DFT results

Crystal & Space group & Case & Theory & Remark & Result \\
\hline
Cd3AsBr3 & Pm & - & r2SCAN+D3(BJ) & - & mean electron mass 0.18 electron masses \\
Mo3V4Zr & No. 123 & - & PET-OMat-S (machine-learned potential) & without LO-TO splitting & top optical phonon 265 cm⁻¹ \\
M-type LuO4Ta & No. 15 & -0.8% biaxial strain in the (001) plane & r2SCAN50+SOC & - & computed smallest direct gap 9.254 eV \\
Ag2CuPSe4 & No. 82 & - & GAM & - & mean electron mass 0.10 electron masses \\
Ti3C2Ge & P63/mmc & - & DFT (PBEsol) & - & volume 12.0 Å³ per atom \\
TaWNb4 & Cmmm & - & DFT (PBEsol) & - & density of states within about 0.2 eV of the Fermi level 1.160 states/eV per atom; shear modulus (Hill average) 47.43 GPa; Young's modulus (Hill average) 132.1 GPa; Poisson's ratio (Hill average) 0.393; longitudinal speed of sound in a polycrystal 4.755 km/s; transverse speed of sound in a polycrystal 1.998 km/s \\
Cs3RbBr4 & Cmmm & - & DD-r2SCANH & - & computed smallest direct gap 7.414 eV \\
Co4HfRh & No. 216 & - & DFT (r2SCAN) & without LO-TO splitting & top optical phonon 302 cm⁻¹ \\